Calculations on Ta incorporated on the Hf sublattice (Ta_Hf) in polar orthorhombic hafnium dioxide [Pca21] (charge 0, spin 1/2, about C1 symmetry, nucleus: O with 1 Ta at 2.13 Å and 3 Hf at 2.13 to 2.23 Å, 2.13 Å from the atom with the most spin) with HSE06 (remark: the electron may be partly the host's own) yield a ¹⁷O A_iso of 1.01 MHz, an A_dip(¹⁷O) (A∥ = A_iso + 2A_dip) of -4.54 MHz, an eQV_zz/h at the ¹⁷O nucleus of -1.88 MHz, a η of 0.71, a N↑ − N↓ in the atom's Voronoi cell of 0.041 electrons and a local p-channel spin population (PAW-sphere projection) of 0.009 electrons.
Calculations on the F-N pair (F_O–N_O) in HfZrO4 (HZO) [Pc] (polar orthorhombic phase, Hf and Zr in alternate (001) planes, charge +1, spin 1/2, on the O site with 1 Hf and 2 Zr at a mean 2.11 Å and the O site with 2 Hf and 1 Zr at a mean 2.11 Å, about C1 symmetry, nucleus: Zr with 6 O at 2.03 to 2.30 Å and 1 N at 2.22 Å, 2.22 Å from the atom with the most spin) with DD-PBE0 on HSE06 geometries (remark: this charge is never the stable one; the isotropic part is numerically unsure by about 3 MHz; the isotropic part lacks core polarization) yield an a_iso(⁹¹Zr) of 9.63 MHz.
Calculations on the N-Nb pair (N_S–Nb_Mo) in 2H-molybdenum(IV) sulfide (2H polytype, at the measured lattice, charge -1, Cs symmetry, local vibrational mode: the 3rd highest of 4) with GGA-PBEsol yield a harmonic wavenumber of 538 cm^-1.
With rev-vdW-DF2//r2SCAN+rVV10, we obtain for the reaction O(surface) + F2(g) → 2 F(surface) + 1/2 O2(g) on TiO2-terminated tetragonal SrTiO3 (001), bare before modification, with 5.0 O/nm² substituted by 2 F each (cell area 1.21 nm²) (remark: not checked against measurements; a rebuilt layer, which a real surface needn't reach; the slab may be too thin) a mean ΔE_rxn from zero up to this coverage of -5.17 eV.
Calculations on an H atom (neighbours Zn at 1.64 Å (which has 3 O), In at 2.24 Å (5 O); nearest O at 2.61 and 2.70 Å) at an O vacancy with one H 2.7 Å away (charge -1; as H on metal; the missing O was bonded to 1 In, 1 Ga and 1 Zn; the metals nearest to the vacant site are Ga at 1.6 Å, Zn at 1.7 Å, In at 2.3 Å, Zn at 3.2 Å and Zn at 3.7 Å) in amorphous indium gallium zinc oxide with an atomic ratio of In:Ga:Zn = 5:1:6 with HSE06 on r2SCAN geometries (remark: such values missed their lab check, which had only other elements; a learned potential made the glass; it may ionize in a larger cell; metals trap two of the electrons, and in HSE06 such forms are almost never as stable as charge +1) yield a ²H quadrupole coupling constant C_Q of 0.045 MHz and a quadrupole asymmetry parameter η of 0.40.
With HSE06, we obtain for hydrogen interstitial (H_i) in low-density amorphous InGaZnO4, density 5.53 g/cc (remark: a learned potential made the glass; the activation energy is too high, to judge by measurements) a σ(E_m) for long-range migration from the deepest site, over samples, q = +1 of 0.10 eV.
With r2SCAN on HSE06 geometries, we obtain for Al on Si's site next to F on O's site in ZrSiO4 [I41/amd] (charge -1, spin 1/2, about Cs symmetry, nucleus: O with 1 Si at 1.61 Å and 2 Zr at 2.19 to 2.21 Å, 2.21 Å from the atom with the most spin, mean of 2 alike) a N↑ − N↓ in the atom's Voronoi cell of 0.034 electrons.
Calculations on adsorbed CH3CH2OH on Ru(0001) with preadsorbed F at 11.8 atoms/nm² (A = 1.02 nm²) with RPBE//rev-vdW-DF2 (remark: the same calculation in rev-vdW-DF2 missed its lab check on clean surfaces) yield an adsorbate binding energy (negative = attractive) of -0.57 eV and an adsorption energy penalty vs. the clean surface (positive = weaker binding) of -0.55 eV.
With r2SCAN+rVV10, we obtain for Y substituting for Hf at the 180° domain wall on (010) in ferroelectric orthorhombic (Pca2_1) HfO2 (tetragonal pattern conserved, polar layers in registry, ε_biax = +1% perpendicular to the polar axis, q = -1, defect at (0, 0, 0) in fractional coordinates of the non-polar parent cell, 53 Å² of wall per defect, O remains in its cation tetrahedron during motion) (remark: not checked against measurements; uncorrected for its images' field, which can attract the wall) a barrier to the wall stepping through the defect in the more favorable direction of 0.145 eV, an E_b (wall step through the defect, harder direction) of 0.205 eV, an overall activation energy for the domain wall to cross the defect, easier direction of 0.420 eV and an E_a for domain-wall motion past the defect (overall, hard direction) of 0.437 eV.
Calculations on aqueous [Fe(C2H7NO)2(H2O)2]²⁺ (octahedral, quintet, ligand bound by 2 alcohol OH and 2 amine N, protonated at coordinated alcohol O ×2; ligand, in any protonation state: ethanolamine) with B3LYP-D4/C-PCM with no outer waters yield a d(O–H) of the most positively charged hydrogen of 0.971 Å, a ZPE of 656.2 kJ mol⁻¹ and a coordination number of Fe of 6.
With optB88-vdW//rev-vdW-DF2, we obtain for the reaction Al(EtCp)(CH3)2* → Al(CH3)2* + (EtCp)* on Al/Ni-terminated NiAl(110) (remark: the same calculation in rev-vdW-DF2 missed its lab check; an adsorbate's ring lies on the surface, and has nearly left its metal; no saddle was found on the path) a barrier along the proposed path, relative to the adsorbed reactant of 0.00 eV.
With HSE06, we obtain for extra O atom at an interstitial site near the amorphous Al2O3/amorphous InGa3Zn2O8 interface (distance to interface 1 = 2.4 Å, in a-Al2O3, local coordination 3 Al + 1 O at q = 0, 4 Al at q = -2) (remark: one site in one model) a total spin moment in charge state -1 of 1 Bohr magnetons, a shortest bond distance from the O atom, to a neighbouring Al, charge state -1 of 1.827 Å, a partial charge of the oxygen atom from intrinsic atomic orbitals, charge state -1 of -0.56 e and a largest Hirshfeld-projected spin on any one atom, an O atom, charge state -1 of 0.66 Bohr magnetons.